formula; space group; case; theory; remark; result; experimental value
trigonal PdPtSb2(10-10); P-3m1; t_film = 3.6 Å; DFT (r2SCAN); -; "mean distance to the nearest neighbour 2.671 Å; distance between the film's outermost nuclei 1.938 Å; shortest distance between two atoms 2.660 Å"; -
Na2CN2; C2/m; (100) surface, 7.1 Å film; hybrid DFT (HSE06); -; electron affinity 1.45 eV; -
SrAu3Ge; C2/m; -; vdW-DF3-opt2; -; density of states within about 0.4 eV of the Fermi level 0.376 states/eV per atom; -
tetragonal YSi3; I4/mmm; lutetium substituting for yttrium (Lu_Y) (17-fold site), 1 of 8 replaced; PBEsol+SOC; -; density of states within about 0.4 eV of the Fermi level 0.370 states/eV per atom; -
Mg2PdAl; P63/mmc; (0001) surface, 8.6 Å film; r2SCAN+SOC; doubtful: it includes the strain energy of another functional's geometry; surface energy 0.85 J/m²; -
rhombohedral Ca8Y15PbO32; R-3m; -; DFT (r2SCAN); -; largest spin moment on one atom 0.201 μB; -
rhombohedral magnesium telluride; R3m; phosphorus substituting for tellurium (P_Te) (site 3 of 3), 1 of 12 replaced; TASK; doubtful: the moment doesn't fit the electron count, so bands are partly filled on this k-mesh; "calculated widest gap near the Fermi level 4.364 eV; calculated gap between filled and empty levels 0.000 eV"; undoped MgTe (phase not stated): band gap = 3.49 eV
tetragonal SrPbSe2(110); P4/mmm; t_film = 18.4 Å; BLYP; -; electron affinity 2.51 eV; -
rhombohedral Mg3Zn4Se7; R3m; -; PET-OMat-S (machine-learned potential); -; "shear modulus (Hill average) 20.77 GPa; Young's modulus (Hill average) 54.73 GPa; elastic constant C11 83.10 GPa; elastic constant C12 35.56 GPa; elastic constant C13 30.20 GPa; elastic constant C33 92.67 GPa"; -
FePt2Ni; I-4m2; -; hybrid DFT (HSE06); -; "density of states within about 0.2 eV of the Fermi level 0.362 states/eV per atom; spin polarisation near the Fermi level -34.94 %; largest spin moment on one atom 3.665 μB"; -
Sn5As4P; I4/mmm; (100) surface, 8.0 Å film; DFT (r2SCAN); -; work function 4.95 eV; -
rhombohedral SrTl2SnCl6; R3; neutral missing thallium atom (v_Tl) (site 2 of 2), 30-site supercell; hybrid DFT (HSE06); -; "mean outward shift of the defect site's first shell of neighbours 0.278 Å; largest shift of a host atom 1.567 Å"; -
tetragonal Sc5As4Se; I4/m; -; PET-OMAD-S (machine-learned potential); -; volume 19.8 Å³ per atom; -
ZrTi5C6; C2/m; N substituting for C (site 1 of 2), 1 in 18; DFT-PBEsol; -; density of states within about 0.4 eV of the Fermi level 0.176 states/eV per atom; -
BaY3Ru; P63/mmc; neutral Ba vacancy, 30-atom cell, from the pure elements; r2SCAN+D3(BJ); doubtful: it includes the strain energy of another functional's geometry; formation energy 1.82 eV; -
orthorhombic aluminium tetraoxycarbide; Cmc21; arsenic substituting for carbon (As_C), 1 of 6 replaced; DFT (r2SCAN); -; substitution energy 3.33 eV; -
hexagonal Hf5Si3; P63/mcm; magnesium substituting for hafnium (Mg_Hf) (15-fold site), 1 of 20 replaced; MACE-MPA-0 (machine-learned potential); -; substitution energy 1.42 eV; -
monoclinic Cs2TaF2Br4(110); C2/m; t_film = 12.2 Å; hybrid DFT (HSE06); -; work function 3.61 eV; -
trigonal KTlAu2Te2(11-20); P-3m1; t_film = 11.6 Å; DFT (r2SCAN); -; "mean distance to the nearest neighbour 2.882 Å; distance between the film's outermost nuclei 10.01 Å; shortest distance between two atoms 2.593 Å"; -
rhombohedral Ti2RhN; R-3m; -; DFT (r2SCAN); -; volume 12.3 Å³ per atom; -
tetragonal CaNiSiGe2(100); I4mm; t_film = 8.4 Å; TM; -; density of states within about 0.2 eV of the Fermi level 0.446 states/eV per atom; -
orthorhombic Au7Zn2Ga2(010); Imm2; t_film = 18.5 Å; hybrid DFT (HSE06); -; work function 4.67 eV; -
orthorhombic Ca10PbSb5; Amm2; middle dopant pair; DFT (LDA); doubtful: it includes the strain energy of another functional's geometry; interaction energy of the pair (negative for attraction) -0.018 eV; -
chalcopyrite zinc silicon diarsenide; -; bismuth substituting for arsenic (Bi_As), 1 of 16 replaced; TPSS; -; "calculated widest gap near the Fermi level 0.994 eV; calculated gap between filled and empty levels 0.994 eV"; undoped ZnSiAs2 (chalcopyrite, I-42d): band gap = 1.7 eV (300 K, direct)